With HISS, we obtain for ordered Cd₀.₅Hg₀.₅S in R3m, rhombohedral (remark: without LO-TO splitting) a top optical phonon of 307 cm⁻¹.
With hybrid DFT (HSE06), we obtain for SiS₂ in Pnnm, orthorhombic a calculated band gap of 1.63 eV.
With DFT (r2SCAN), we obtain for Ag₆As₂O₆SeS in R3, rhombohedral an energy of formation of -0.39 eV per atom.
Calculations on YHfRuAg in P4mm, tetragonal with hybrid DFT (HSE06) yield an energy of formation of -0.47 eV per atom.
With optB88-vdW, we obtain for BaLuPd2Ga2 in P-3m1 an energy of formation of -0.78 eV per atom.
Calculations on Ti₃Sn in Cmcm, orthorhombic with DFT (r2SCAN) (remark: without LO-TO splitting) yield a top optical phonon of 285 cm⁻¹.
Calculations on hcp Ag in P6₃/mmc, hexagonal (+0.75% shear strain between [11-20] and [0001]) with DFT (PBEsol) yield a lowest optical phonon at the zone centre (negative if imaginary) of 68.56 cm⁻¹.
Calculations on CdAu₂Al in P4/mmm, tetragonal with DFT (PBEsol) yield a volume of 17.0 Å³ per atom.
Calculations on SnP in C2/m, monoclinic with SCAN+rVV10 yield an energy of formation of 0.07 eV per atom.
Calculations on NbVW in P-3m1 with r2SCAN+SOC yield a density of states within about 0.2 eV of the Fermi level of 1.106 states/eV per atom.
Calculations on RhPdCuAl in F-43m (+1% biaxial strain in the (111) plane) with DFT (r2SCAN) (remark: without LO-TO splitting) yield a top optical phonon of 294 cm⁻¹.
Calculations on ordered In₀.₂Al₀.₈Sb₀.₆As₀.₄ in I4̄m2, tetragonal with DFT (PBEsol) yield a bulk modulus of 57 GPa.
With DFT (r2SCAN), we obtain for Au₂SiSe₃ in Cmc2₁, orthorhombic a density of 6.792 g/cm³, a mean distance to the nearest neighbour of 2.341 Å, a lattice constant a of 12.75 Å, a lattice constant b of 8.250 Å, a lattice constant c of 6.126 Å and a mean distance from the Au site to its 4 nearest neighbours of 2.758 Å.
With SCAN+rVV10, we obtain for ordered Hf₀.₅Zr₀.₅Au in Pmmm, orthorhombic a volume of 18.7 Å³ per atom.
With LAK, we obtain for Hf2GaN in P63/mmc (+1.5% uniaxial strain along [1-100]) (remark: doubtful) a density of states within about 0.2 eV of the Fermi level of 0.289 states/eV per atom.
With hybrid DFT (HSE06), we obtain for LuAg₂GaS₄ in I4̄, tetragonal a density of 5.091 g/cm³, a mean distance to the nearest neighbour of 2.396 Å, a lattice constant a of 5.802 Å, a lattice constant c of 11.41 Å and a mean distance from the Lu site to its 4 nearest neighbours of 2.559 Å.